Computed values

A (112) slab of CuCrO4 (Cmcm) was studied in r2SCAN+U, where its surface energy γ equals 0.4 J m-2.
A (10-1) slab of K2PtTe3 (C2/m) was studied in r2SCAN+rVV10, where its surface energy γ equals 0.3 J m-2.
Within r²SCAN, the (10-12) surface of Ba2GaNbO6 (P63/mmc) is found to have a surface energy γ of 1.3 J m-2.
Within r²SCAN, a (210) slab of CrAl2C2 (C2) is found to have a surface energy γ of 1.7 J m-2.
A (10-11) slab of CrVN2 (P63/mmc) was studied in r²SCAN, where its surface energy γ equals 2.8 J m-2.
Within r2SCAN+rVV10, the (011) surface of LiAlTeSe (Pna21) is found to have a surface energy γ of 0.5 J m-2.
Within r²SCAN, a (0001) slab of Co4Al5Si (P3m1) is found to have a surface energy γ of 1.9 J m-2.
A (210) slab of Hf2TaSi2 (P4/mbm) was studied in r²SCAN, where its surface energy γ equals 2.7 J m-2.
The (01-12) surface of Zr2Cd3 (R-3m) was studied in PBEsol, where its surface energy γ equals 1.1 J m-2.
The (120) surface of Si5O4N4 (Pca21) was studied in r²SCAN, where its surface energy γ equals 2.5 J m-2.
A (111) slab of ZrWCo4 (F-43m) was studied in r²SCAN, where its surface energy γ equals 2.6 J m-2.
Within r2SCAN+rVV10, a (3-1-21) slab of K6Bi2O (R-3) is found to have a surface energy γ of 0.3 J m-2.